Relaxed structures from a DFT study of these cases:
- dicobalt hexacarbonyl tert-butylacetylene adsorbed on a full inhibitor layer of aniline (bound by aniline → C6H6N* + ½ H2; 5.4 per nm²) on bare Cu(111)
- the reaction CCTBA → Co2(CO)5(C6H10)* + CO* (CCTBA = dicobalt hexacarbonyl tert-butylacetylene) at a full inhibitor layer of aniline (bound by aniline → C6H6N* + ½ H2; 5.4 per nm²) on bare Cu(111)
- dicobalt hexacarbonyl tert-butylacetylene adsorbed on a full inhibitor layer of aniline (bound by aniline → C6H6N* + ½ H2; 5.4 per nm²), less one molecule per cell, on bare Cu(111)
- the reaction CCTBA → Co2(CO)5(C6H10)* + CO* (CCTBA = dicobalt hexacarbonyl tert-butylacetylene) at a full inhibitor layer of aniline (bound by aniline → C6H6N* + ½ H2; 5.4 per nm²), less one molecule per cell, on bare Cu(111)

They can include metastable forms and reference structures, such as a clean host or a free molecule. Learned potentials proposed many of the starting structures, and made any amorphous part.

A slab (C54Co2Cu108H52N7O6), relaxed in r2SCAN+rVV10 with the first 54 atoms held:
229
Lattice="13.0813 0 0 -6.5407 11.3288 0 0 0 32.5" pbc="T T F"
Cu 2.907 0 6
Cu 7.267 0 6
Cu 11.628 0 6
Cu 0.727 1.259 6
Cu 5.087 1.259 6
Cu 9.448 1.259 6
Cu -1.454 2.518 6
Cu 2.907 2.518 6
Cu 7.267 2.518 6
Cu 0.727 3.776 6
Cu 5.087 3.776 6
Cu 9.448 3.776 6
Cu -1.454 5.035 6
Cu 2.907 5.035 6
Cu 7.267 5.035 6
Cu -3.634 6.294 6
Cu 0.727 6.294 6
Cu 5.087 6.294 6
Cu -1.454 7.553 6
Cu 2.907 7.553 6
Cu 7.267 7.553 6
Cu -3.634 8.811 6
Cu 0.727 8.811 6
Cu 5.087 8.811 6
Cu -5.814 10.07 6
Cu -1.453 10.07 6
Cu 2.907 10.07 6
Cu 1.454 0 8.056
Cu 5.814 0 8.056
Cu 10.174 0 8.056
Cu -0.727 1.259 8.056
Cu 3.634 1.259 8.056
Cu 7.994 1.259 8.056
Cu 1.454 2.518 8.056
Cu 5.814 2.518 8.056
Cu 10.174 2.518 8.056
Cu -0.727 3.776 8.056
Cu 3.634 3.776 8.056
Cu 7.994 3.776 8.056
Cu -2.907 5.035 8.056
Cu 1.454 5.035 8.056
Cu 5.814 5.035 8.056
Cu -0.727 6.294 8.056
Cu 3.634 6.294 8.056
Cu 7.994 6.294 8.056
Cu -2.907 7.553 8.056
Cu 1.454 7.553 8.056
Cu 5.814 7.553 8.056
Cu -5.087 8.811 8.056
Cu -0.727 8.811 8.056
Cu 3.634 8.811 8.056
Cu -2.907 10.07 8.056
Cu 1.454 10.07 8.056
Cu 5.814 10.07 8.056
Cu 8.72 2.504 10.05
Cu 6.544 1.208 10.098
Cu 2.171 1.264 10.134
Cu 10.915 1.273 10.104
Cu 4.352 2.494 10.072
Cu 2.156 3.747 10.065
Cu 6.511 3.744 10.095
Cu -2.158 3.774 10.109
Cu -0.026 5.025 10.099
Cu 4.368 5.005 10.058
Cu 8.736 5.04 10.088
Cu 2.152 6.314 10.075
Cu 6.56 6.284 10.095
Cu 4.346 7.538 10.088
Cu 0.008 7.556 10.143
Cu -2.194 8.789 10.08
Cu 2.156 8.806 10.098
Cu -4.367 10.049 10.122
Cu 4.385 10.034 10.086
Cu -6.526 11.322 10.094
Cu -2.229 11.293 10.129
Cu 2.155 11.319 10.07
Cu -0.004 2.501 10.191
Cu -2.197 6.251 10.154
Cu -4.355 7.559 10.151
Cu 6.519 8.741 10.178
Cu -0.036 10.057 10.162
Cu 5.11 1.203 12.046
Cu 9.395 3.724 12.025
Cu 2.92 5.079 11.958
Cu 5.11 6.231 12.045
Cu 2.936 10.128 12
Cu 9.454 1.269 12.071
Cu 7.28 2.452 12.08
Cu 2.978 2.561 12.13
Cu 0.789 3.773 12.135
Cu 7.26 4.94 12.07
Cu -1.465 7.533 12.054
Cu 2.887 7.524 12.133
Cu 7.212 10.005 12.086
Cu 5.084 11.327 12.08
Cu 2.795 0.059 12.196
Cu 11.6 2.548 12.243
Cu 5.118 3.732 12.196
Cu 0.67 6.312 12.154
Cu 9.413 6.27 12.202
Cu -3.616 8.824 12.193
Cu -1.526 10.045 12.187
Cu 0.666 1.247 12.279
Cu 7.261 7.462 12.301
Cu 5.094 8.743 12.291
Cu 0.753 8.837 12.268
Cu 0.738 11.325 12.27
H -1.807 4.87 13.186
N 0.768 5.116 13.693
N 3.827 8.18 13.723
N 3.907 3.343 13.764
N -2.561 9.482 13.848
N 1.797 0.764 13.864
C -1.454 4.163 13.94
H 6.789 4.663 13.947
N 8.393 6.878 13.873
N 0.763 10.2 13.902
H 9.735 0.063 14.005
H 3.504 4.235 14.048
H -1.073 7.189 14.032
H 3.346 9.028 14.034
H 5.126 0.918 14.055
H 2.27 1.623 14.137
H 7.037 9.712 14.187
H -3.065 10.308 14.169
H 1.603 5.269 14.254
H -4.238 7.705 14.262
H -0.169 9.987 14.251
H 9.659 3.433 14.442
C -0.113 4.3 14.384
C 10.711 3.432 14.712
C 7.477 4.79 14.796
H 5.992 7.102 14.846
C 8.233 5.961 14.922
C 3.877 7.38 14.897
C 2.879 10.912 14.937
C 4.949 1.474 14.98
C 4.326 2.723 14.953
C -1.385 7.63 14.987
C -2.145 8.806 15.011
C 1.609 10.327 15.016
C 1.44 0.125 15.065
C -5.75 10.217 15.113
H 1.751 7.46 15.195
C 5.089 6.94 15.425
C 0.276 3.629 15.555
C 2.7 7.153 15.624
H 6.879 2.923 15.654
C 7.449 3.83 15.8
H 11.283 0 15.901
C 11.111 2.79 15.873
H 1.294 3.737 15.913
C 3.748 10.916 16.022
H -0.414 6.086 16.109
C 5.372 0.918 16.178
C 4.109 3.37 16.173
H 3.612 4.332 16.174
C 8.846 6.195 16.162
C -0.991 7.001 16.16
H -0.67 11.291 16.173
C 1.774 0.728 16.29
H 2.292 1.679 16.291
C -0.644 2.903 16.289
H -3.705 7.124 16.316
H 6.531 8.654 16.332
C -2.497 9.319 16.273
C 7.038 9.608 16.325
C 1.208 9.842 16.273
H -3.091 10.222 16.327
H 0.237 9.372 16.374
H 10.388 2.253 16.469
C 5.145 6.425 16.716
C 2.76 6.652 16.917
C 8.118 4.051 16.997
H 6.101 6.122 17.128
H -0.322 2.433 17.21
C 8.791 5.256 17.179
C 3.339 10.416 17.251
C 5.171 1.581 17.383
C 4.533 2.814 17.369
C -1.336 7.528 17.399
C -2.093 8.695 17.444
C 2.048 9.907 17.372
C 1.47 0.124 17.499
C 3.988 6.324 17.483
H 1.846 6.535 17.488
C -5.71 10.219 17.529
H 8.082 3.309 17.785
H 9.295 5.462 18.116
H 4.013 10.425 18.098
H 5.504 1.137 18.314
H 4.355 3.351 18.292
O 1.768 3.843 18.303
H -1.029 7.029 18.309
H 1.704 9.511 18.32
H 1.758 0.62 18.418
H -2.383 9.127 18.395
H 4.039 5.952 18.499
H 7.139 9.733 18.469
C 1.703 4.002 19.464
O -2.032 4.433 19.707
O 11.981 0.312 20.034
C -0.964 4.56 20.127
O 1.016 7.737 20.107
C 0.873 6.62 20.349
C -0.497 1.189 20.439
O 3.252 0.699 20.559
C 2.928 1.792 20.744
O 5.286 4.612 20.672
Co 0.632 4.94 20.735
C 4.231 4.181 20.833
Cu 0.434 2.569 21.055
Co 2.647 3.491 21.051
C 1.938 4.91 22.171
C 1.138 3.865 22.469
H 2.419 5.707 22.714
H -1.172 2.405 23.222
H 0.244 1.349 23.432
C -0.28 2.222 23.828
H -0.997 4.89 23.81
C 0.631 3.449 23.856
H 2.439 2.323 24.286
C -0.147 4.632 24.445
H 0.489 5.513 24.537
C 1.859 3.141 24.719
H -0.612 1.979 24.841
H 2.509 4.013 24.797
H -0.525 4.372 25.437
H 1.546 2.849 25.725

A slab (C42Cu108H42N7), relaxed in r2SCAN+rVV10 with the first 54 atoms held:
199
Lattice="13.0813 0 0 -6.5407 11.3288 0 0 0 27.5" pbc="T T F"
Cu 2.907 0 6
Cu 7.267 0 6
Cu 11.628 0 6
Cu 0.727 1.259 6
Cu 5.087 1.259 6
Cu 9.448 1.259 6
Cu -1.454 2.518 6
Cu 2.907 2.518 6
Cu 7.267 2.518 6
Cu 0.727 3.776 6
Cu 5.087 3.776 6
Cu 9.448 3.776 6
Cu -1.454 5.035 6
Cu 2.907 5.035 6
Cu 7.267 5.035 6
Cu -3.634 6.294 6
Cu 0.727 6.294 6
Cu 5.087 6.294 6
Cu -1.454 7.553 6
Cu 2.907 7.553 6
Cu 7.267 7.553 6
Cu -3.634 8.811 6
Cu 0.727 8.811 6
Cu 5.087 8.811 6
Cu -5.814 10.07 6
Cu -1.453 10.07 6
Cu 2.907 10.07 6
Cu 1.454 0 8.055
Cu 5.814 0 8.055
Cu 10.174 0 8.055
Cu -0.727 1.259 8.055
Cu 3.634 1.259 8.055
Cu 7.994 1.259 8.055
Cu 1.454 2.518 8.055
Cu 5.814 2.518 8.055
Cu 10.174 2.518 8.055
Cu -0.727 3.776 8.055
Cu 3.634 3.776 8.055
Cu 7.994 3.776 8.055
Cu -2.907 5.035 8.055
Cu 1.454 5.035 8.055
Cu 5.814 5.035 8.055
Cu -0.727 6.294 8.055
Cu 3.634 6.294 8.055
Cu 7.994 6.294 8.055
Cu -2.907 7.553 8.055
Cu 1.454 7.553 8.055
Cu 5.814 7.553 8.055
Cu -5.087 8.811 8.055
Cu -0.727 8.811 8.055
Cu 3.634 8.811 8.055
Cu -2.907 10.07 8.055
Cu 1.454 10.07 8.055
Cu 5.814 10.07 8.055
Cu 4.389 5.002 10.044
Cu 6.55 1.217 10.11
Cu 10.898 1.236 10.067
Cu 2.176 1.273 10.137
Cu 0.004 2.489 10.131
Cu 4.357 2.497 10.085
Cu 8.729 2.512 10.062
Cu 2.161 3.75 10.065
Cu 6.524 3.745 10.096
Cu -2.155 3.778 10.106
Cu -0.028 5.021 10.088
Cu 8.746 5.042 10.093
Cu 2.142 6.317 10.077
Cu 6.571 6.287 10.09
Cu -0.02 7.525 10.103
Cu 4.339 7.536 10.101
Cu -2.194 8.8 10.092
Cu 2.166 8.803 10.076
Cu 4.373 10.028 10.099
Cu -4.369 10.055 10.128
Cu -6.527 11.317 10.097
Cu -2.228 11.297 10.144
Cu 2.146 11.327 10.083
Cu -2.207 6.251 10.17
Cu -4.352 7.565 10.175
Cu 6.504 8.734 10.194
Cu -0.039 10.08 10.163
Cu 2.953 5.091 11.914
Cu 5.126 6.247 12.042
Cu 2.878 10.119 12.011
Cu 5.129 1.206 12.063
Cu 9.462 1.275 12.084
Cu 7.309 2.469 12.086
Cu 11.6 2.471 12.092
Cu 0.701 3.742 12.089
Cu 9.463 3.745 12.064
Cu 7.284 4.963 12.055
Cu -1.467 7.53 12.067
Cu 0.711 8.762 12.091
Cu 7.202 9.998 12.087
Cu 5.067 11.303 12.087
Cu 2.796 0.095 12.192
Cu 3 2.615 12.152
Cu 5.165 3.737 12.206
Cu 0.646 6.273 12.164
Cu 9.426 6.272 12.244
Cu 2.882 7.51 12.16
Cu -3.598 8.855 12.205
Cu -1.472 10.048 12.243
Cu 0.661 1.257 12.264
Cu 7.257 7.476 12.327
Cu 5.022 8.769 12.341
Cu 0.763 11.311 12.349
N 0.801 4.959 13.67
N 3.966 3.46 13.816
N 3.625 8.368 13.837
N 1.803 0.841 13.871
H -1.857 4.833 13.869
H 1.781 4.988 13.947
N 8.433 6.882 13.925
N -2.58 9.595 13.882
H 3.677 4.415 14.026
H 7.309 4.4 14.038
H 2.926 9.098 13.99
H 9.831 0.729 14.103
H 2.301 1.685 14.146
H 6.961 9.844 14.145
H -3.112 10.432 14.118
H 5.096 1.031 14.237
N 0.989 10.666 14.164
H -1.027 7.39 14.313
H -4.223 7.748 14.251
H 0.175 10.144 14.482
H 5.669 6.865 14.692
C -1.325 4.554 14.777
C 0.078 4.6 14.783
C 4.337 2.892 15.036
C 7.661 4.801 14.995
C 3.713 7.684 15.03
C 1.326 0.261 15.053
C 9.517 0.408 15.099
C 4.903 1.619 15.136
C 8.227 6.082 15.056
C -2.189 9.037 15.104
C -5.906 10.374 15.078
C -1.38 7.898 15.214
C 1.773 11.02 15.243
C 4.856 6.968 15.407
H 1.815 8.438 15.74
H 1.789 3.885 15.897
H 9.991 4.109 15.87
C -2.012 4.171 15.908
H 11.275 1.209 16.005
H 7.123 3.004 16.02
C 0.76 4.242 15.988
C 2.651 7.792 15.984
C 7.54 3.999 16.12
C 10.338 0.691 16.177
C 4.137 3.604 16.23
H 3.746 4.612 16.167
H 6.22 8.866 16.247
C 1.576 0.882 16.29
H 2.153 1.799 16.31
Cu 1.627 6.036 16.32
C 8.614 6.547 16.327
C -2.632 9.629 16.303
C 6.751 9.808 16.27
H -3.274 10.498 16.252
H 5.692 0.12 16.416
C 5.245 1.097 16.372
H -4.049 7.542 16.419
H -0.486 6.464 16.527
C -1.045 7.394 16.463
C 1.431 10.632 16.56
C 5.02 6.528 16.716
H 0.53 10.044 16.72
H 5.941 6.025 16.983
C -1.352 3.849 17.106
C 0.024 3.858 17.136
C 2.856 7.388 17.33
C 7.958 4.463 17.365
C 1.151 0.314 17.482
C 9.973 0.312 17.466
C 5.029 1.806 17.55
C 4.47 3.074 17.466
C 8.488 5.748 17.454
C -2.261 9.138 17.543
C 7.004 10.435 17.485
C -1.456 8.008 17.639
C 2.236 10.951 17.643
C 4.053 6.752 17.691
H 0.566 3.532 18.017
H -1.931 3.554 17.972
H 2.145 7.705 18.091
H 7.869 3.83 18.24
H 10.618 0.536 18.307
H 1.378 0.818 18.415
H 4.312 3.672 18.358
H 8.818 6.141 18.41
H -2.623 9.639 18.435
H 6.671 9.984 18.412
H 5.307 1.377 18.505
H -1.186 7.589 18.601
H 1.929 10.638 18.635
H 4.228 6.456 18.717

A slab (C42Cu108H42N7), relaxed in r2SCAN+rVV10 with the first 54 atoms held:
199
Lattice="13.0813 0 0 -6.5407 11.3288 0 0 0 27.5" pbc="T T F"
Cu 2.907 0 6
Cu 7.267 0 6
Cu 11.628 0 6
Cu 0.727 1.259 6
Cu 5.087 1.259 6
Cu 9.448 1.259 6
Cu -1.454 2.518 6
Cu 2.907 2.518 6
Cu 7.267 2.518 6
Cu 0.727 3.776 6
Cu 5.087 3.776 6
Cu 9.448 3.776 6
Cu -1.454 5.035 6
Cu 2.907 5.035 6
Cu 7.267 5.035 6
Cu -3.634 6.294 6
Cu 0.727 6.294 6
Cu 5.087 6.294 6
Cu -1.454 7.553 6
Cu 2.907 7.553 6
Cu 7.267 7.553 6
Cu -3.634 8.811 6
Cu 0.727 8.811 6
Cu 5.087 8.811 6
Cu -5.814 10.07 6
Cu -1.453 10.07 6
Cu 2.907 10.07 6
Cu 1.454 0 8.055
Cu 5.814 0 8.055
Cu 10.174 0 8.055
Cu -0.727 1.259 8.055
Cu 3.634 1.259 8.055
Cu 7.994 1.259 8.055
Cu 1.454 2.518 8.055
Cu 5.814 2.518 8.055
Cu 10.174 2.518 8.055
Cu -0.727 3.776 8.055
Cu 3.634 3.776 8.055
Cu 7.994 3.776 8.055
Cu -2.907 5.035 8.055
Cu 1.454 5.035 8.055
Cu 5.814 5.035 8.055
Cu -0.727 6.294 8.055
Cu 3.634 6.294 8.055
Cu 7.994 6.294 8.055
Cu -2.907 7.553 8.055
Cu 1.454 7.553 8.055
Cu 5.814 7.553 8.055
Cu -5.087 8.811 8.055
Cu -0.727 8.811 8.055
Cu 3.634 8.811 8.055
Cu -2.907 10.07 8.055
Cu 1.454 10.07 8.055
Cu 5.814 10.07 8.055
Cu 6.545 1.216 10.11
Cu 2.179 1.273 10.128
Cu 10.904 1.251 10.076
Cu 4.353 2.498 10.083
Cu 8.718 2.502 10.055
Cu 6.514 3.739 10.104
Cu -2.159 3.774 10.099
Cu 2.156 3.756 10.07
Cu -0.028 5.019 10.107
Cu 4.376 5.003 10.057
Cu 8.74 5.042 10.084
Cu 2.139 6.318 10.093
Cu 6.568 6.285 10.095
Cu -0.015 7.519 10.105
Cu 4.34 7.537 10.102
Cu -2.183 8.8 10.089
Cu 2.167 8.798 10.067
Cu 4.383 10.03 10.079
Cu -4.36 10.056 10.119
Cu -6.523 11.319 10.085
Cu -2.223 11.297 10.143
Cu 2.143 11.324 10.08
Cu 0.007 2.509 10.162
Cu -2.201 6.248 10.157
Cu -4.347 7.565 10.166
Cu 6.514 8.732 10.183
Cu -0.031 10.085 10.173
Cu 2.919 5.103 11.944
Cu 9.417 3.72 12.025
Cu 5.128 6.245 12.043
Cu 2.889 10.104 11.978
Cu 5.118 1.213 12.066
Cu 9.464 1.259 12.072
Cu 7.293 2.454 12.102
Cu 11.603 2.48 12.132
Cu 2.977 2.606 12.136
Cu 7.275 4.948 12.063
Cu -1.461 7.525 12.056
Cu 0.719 8.773 12.088
Cu 7.219 9.999 12.07
Cu 5.08 11.301 12.068
Cu 2.809 0.092 12.185
Cu 0.666 1.252 12.23
Cu 5.148 3.728 12.217
Cu 0.749 3.783 12.156
Cu 0.639 6.263 12.204
Cu 9.44 6.251 12.21
Cu 2.877 7.52 12.178
Cu -3.576 8.854 12.191
Cu -1.456 10.061 12.248
Cu 7.294 7.467 12.328
Cu 5.077 8.763 12.31
Cu 0.776 11.301 12.393
H -1.915 4.486 13.337
N 3.852 3.528 13.773
N 0.628 5.018 13.795
N 3.741 8.368 13.766
N 1.795 0.787 13.872
H 3.519 4.483 13.914
N 8.486 6.85 13.911
N -2.532 9.607 13.884
H 10.011 0.106 13.995
H 6.861 4.67 14.035
H 3.149 9.176 13.968
H -0.699 7.63 14.147
H -5.505 9.539 14.135
H 2.173 1.686 14.162
H -3.107 10.403 14.154
C -1.564 4.112 14.304
H 1.506 5.21 14.271
H -4.067 7.65 14.256
N 0.831 11.102 14.311
H 4.882 1.135 14.437
C -0.246 4.451 14.699
H 5.835 6.974 14.68
H -0.085 10.902 14.7
H 9.65 3.211 14.821
C 7.467 4.856 14.929
C 1.295 0.173 15.001
C 8.29 5.988 14.997
C 3.85 7.711 15.004
C -5.591 10.142 15.042
C 3.147 11.263 15.025
C 4.043 3.017 15.057
C 10.658 3.443 15.148
C -1.111 8.004 15.088
C -2.061 9.034 15.069
C 4.582 1.747 15.288
C 1.77 11.118 15.292
C 5.016 7.048 15.391
H 1.87 8.284 15.613
H 5.144 10.882 15.666
H 6.69 3.116 15.902
C 2.791 7.801 15.922
C 7.327 3.987 16.003
C 0.128 4.163 16.019
H 3.308 4.798 16.012
C 4.115 11.081 16.008
C 1.177 0.906 16.216
C 3.688 3.794 16.172
C 8.925 6.242 16.227
H 6.961 8.446 16.222
C 7.155 9.51 16.23
Cu 12.171 1.366 16.346
H 1.585 1.912 16.254
H 0.09 6.687 16.256
H -3.518 7.113 16.32
C -0.651 7.474 16.283
C -2.532 9.496 16.314
H -3.268 10.289 16.336
H 1.117 4.444 16.364
C 11.05 3.101 16.461
C 4.766 1.29 16.584
H 5.187 0.31 16.74
C 5.163 6.595 16.696
C 1.433 10.918 16.661
C -0.745 3.508 16.89
H 0.392 10.769 16.922
H 6.087 6.112 16.989
H 10.301 2.764 17.168
C 7.967 4.251 17.208
C 2.944 7.349 17.223
C 8.758 5.394 17.31
C 3.755 10.872 17.343
C 0.807 0.256 17.414
C 7.086 10.214 17.427
C 3.869 3.327 17.463
C -1.12 7.944 17.506
C -2.068 8.962 17.507
C 4.144 6.77 17.627
C 2.394 10.83 17.649
C 4.409 2.065 17.683
H -0.467 3.404 17.935
H 2.127 7.476 17.925
H 7.84 3.581 18.05
H 4.503 10.67 18.098
H 9.27 5.626 18.238
H 0.836 0.817 18.343
H 3.602 3.966 18.297
H 6.836 9.706 18.35
H -0.756 7.522 18.435
H -2.46 9.348 18.442
H 4.279 6.437 18.65
H 4.564 1.693 18.688
H 2.08 10.655 18.672
